Computed values

DFT (r2SCAN) gives KCr₃S₅ (space group C2/m, no. 12) (at 300 K) a median phonon group velocity (heat-carrying modes, κ_max direction) of 2.2 km s⁻¹ and a median lifetime of phonons carrying heat along the best-conducting direction of 7.1 ps. r2SCAN+rVV10 gives AlSiSe3 (space group P-31m) (at 300 K) a median phonon group velocity (heat-carrying modes, κ_max direction) of 2.6 km s⁻¹ and a median lifetime of phonons carrying heat along the best-conducting direction of 16 ps. DFT (r2SCAN) gives Bi₂IrO₆ (space group Pc, no. 7) (at 300 K) a median speed of the phonons responsible for heat conduction along the hardest heat-flow direction of 1.2 km s⁻¹ and a median phonon lifetime (heat-carrying modes, minimum-κ direction) of 6.0 ps. r2SCAN+rVV10 gives K2SrCeSe4 (space group P2/m) (at 300 K) a median phonon group velocity (heat-carrying modes, κ_max direction) of 1.4 km s⁻¹ and a median lifetime of phonons carrying heat along the best-conducting direction of 11 ps. r2SCAN+U predicts that BaYCuCoO₅ (space group P4mm, no. 99) (at 600 K) has a median speed of the phonons responsible for heat conduction along the hardest heat-flow direction of 2.0 km s⁻¹ and a median phonon lifetime (heat-carrying modes, minimum-κ direction) of 6.7 ps. DFT (r2SCAN) gives Mg₄NF₅ (space group C2/m, no. 12) (at 300 K) a median speed of the phonons responsible for heat conduction along the hardest heat-flow direction of 1.9 km s⁻¹ and a median phonon lifetime (heat-carrying modes, minimum-κ direction) of 1.2 ps. r2SCAN+rVV10 predicts that LaOI (space group P4/nmm, no. 129) (at 300 K) has a median speed of the phonons responsible for heat conduction along the hardest heat-flow direction of 0.64 km s⁻¹ and a median phonon lifetime (heat-carrying modes, minimum-κ direction) of 14 ps. DFT (r2SCAN) predicts that Ag2MgGeS4 (space group Pmn21) (at 300 K) has a median speed of the phonons responsible for heat conduction along the hardest heat-flow direction of 1.3 km s⁻¹ and a median phonon lifetime (heat-carrying modes, minimum-κ direction) of 18 ps.